Simulation summary

Within r²SCAN, a Vac<sub>O</sub>-Vac<sub>Y</sub> pair in C-type Y<sub>2</sub>O<sub>3</sub> (charge state -1, at the Y site coordinated by 6 O at 2.25–2.33 Å) (remark: such values missed their lab check, which had only other elements) is found to have an Y 3d E<sub>B</sub>(defective) − E<sub>B</sub>(pristine) in the initial-state picture for an atom 2.9 Å from the defect centre of -0.17 eV, an Y 3d E<sub>B</sub>(defective) − E<sub>B</sub>(pristine) in the initial-state picture for an atom 3.2 Å from the defect centre of 0.16 eV, an Y 3d E<sub>B</sub>(defective) − E<sub>B</sub>(pristine) in the initial-state picture for an atom 3.3 Å from the defect centre of 0.20 eV, an Y 3d E<sub>B</sub>(defective) − E<sub>B</sub>(pristine) in the initial-state picture for an atom 3.7 Å from the defect centre of -0.54 eV, an Y 3d E<sub>B</sub>(defective) − E<sub>B</sub>(pristine) in the initial-state picture for an atom 3.8 Å from the defect centre of -0.45 eV and an Y 3d E<sub>B</sub>(defective) − E<sub>B</sub>(pristine) in the initial-state picture for an atom 4.2 Å from the defect centre of -0.53 eV.